Formula, Space group, Case, Functional, Remark, Result
baddeleyite-type hafnia, -, "complex formed by a substitutional niobium impurity at the hafnium site and a substitutional indium impurity at the hafnium site (Nb_Hf–In_Hf), net spin 1 μB at charge +1 and 0 μB at charge 0", HSE06 + one-dimensional multiphonon theory, "the host also self-traps holes; from an extrapolated curve; such values missed their lab check badly, and real capture can be far faster", "direct non-radiative multiphonon capture cross-section for holes at 300 K, defect initially in charge state 0 1.3e-15 cm²; direct non-radiative multiphonon capture cross-section for holes at 150 K, defect initially in charge state 0 2.9e-16 cm²; direct non-radiative multiphonon capture cross-section for holes at 450 K, defect initially in charge state 0 2.6e-15 cm²; Cp (300 K, direct multiphonon capture, defect charge q = 0 before capture) 8.4e-09 cm³/s; local Arrhenius activation energy of the cross-section for capturing a hole at charge 0, near 300 K 0.05 eV"
β-gallium(III) oxide, -, "complex formed by an oxygen-site vacancy and a substitutional titanium impurity at the gallium site (V_O–Ti_Ga), on the Ga site with 6 O neighbours at a mean 2.00 Å and the O site with 3 Ga neighbours at a mean 1.87 Å, net spin 1 μB at charge +2 and 0 μB at charge +1, in a metastable form at charge +2", r2SCAN + one-dimensional multiphonon theory with HSE06 coupling, "one charge is never the lowest (negative U); the pair isn't bound at some charges; the host also self-traps holes; the repulsion is overstated; such values missed their lab check badly, and real capture can be far faster", "direct non-radiative multiphonon capture cross-section for holes at 300 K, defect initially in charge state +1 1.9e-20 cm²"
silicon, -, "complex formed by oxygen in an interstitial position and fluorine in an interstitial position (O_i–F_i), net spin 1 μB at charge 0 and 0 μB at charge -1, in a metastable form at charge 0", HSE06 + one-dimensional multiphonon theory, "one charge is never the lowest (negative U); such values missed their lab check badly, and real capture can be far faster", "direct multiphonon electron capture cross-section at 300 K, charge state 0 4.2e-16 cm²; direct multiphonon electron capture cross-section at 150 K, charge state 0 1.3e-16 cm²; direct multiphonon electron capture cross-section at 450 K, charge state 0 8.5e-16 cm²; nonradiative electron capture coefficient at 300 K, direct multiphonon emission, for a center initially in charge state 0 8.7e-09 cm³/s; thermal activation energy of σn near 300 K, electron capture at q = 0 0.05 eV"
3C-SiC, F-43m, "B on Si's site, net spin 1 μB at charge 0 and 0 μB at charge -1", r2SCAN + one-dimensional multiphonon theory with HSE06 coupling, "such values missed their lab check badly, and real capture can be far faster", "direct multiphonon electron capture cross-section at 300 K, charge state 0 1e-16 cm²"
monoclinic ZrO2, P21/c, "interstitial C, net spin 1 μB at charge -1 and 0 μB at charge -2, in a metastable form at charge -1", r2SCAN + one-dimensional multiphonon theory with HSE06 coupling, "one charge is never the lowest (negative U); depends on where the coupling is taken; such values missed their lab check badly, and real capture can be far faster", "direct multiphonon electron capture cross-section at 300 K, charge state -1 1.6e-17 cm²"
rutile titania, -, "substitutional ruthenium impurity at the titanium site (Ru_Ti), net spin 2 μB at charge 0 and 1 μB at charge -1", HISS + one-dimensional multiphonon theory with HSE06 coupling, "depends on the cell's size; such values missed their lab check badly, and real capture can be far faster", "direct multiphonon electron capture cross-section at 300 K, charge state 0 4.8e-18 cm²"
zinc(II) oxide, -, "substitutional phosphorus impurity at the oxygen site (P_O), net spin 0 μB at charge +5 and 1 μB at charge +4, in a metastable form at charge +5", HSE06 + one-dimensional multiphonon theory, "it has rearranged away from the named sites; the same atoms are lower as another defect; one charge is never the lowest (negative U); an unsure charge correction; from an extrapolated curve; near or past the s-wave limit, so it only shows fast capture; such values missed their lab check badly, and real capture can be far faster", "direct multiphonon electron capture cross-section at 300 K, charge state +5 1.2e-11 cm²; direct multiphonon electron capture cross-section at 150 K, charge state +5 1.7e-11 cm²; direct multiphonon electron capture cross-section at 450 K, charge state +5 9.6e-12 cm²; nonradiative electron capture coefficient at 300 K, direct multiphonon emission, for a center initially in charge state +5 0.00029 cm³/s; thermal activation energy of σn near 300 K, electron capture at q = +5 -0.01 eV"
α-aluminum oxide, No. 167, "substitutional lithium impurity at the aluminum site (Li_Al), net spin 2 μB at charge +2 and 1 μB at charge +1", HISS + one-dimensional multiphonon theory with HSE06 coupling, "such values missed their lab check badly, and real capture can be far faster", "direct non-radiative multiphonon capture cross-section for holes at 300 K, defect initially in charge state +1 2.2e-19 cm²"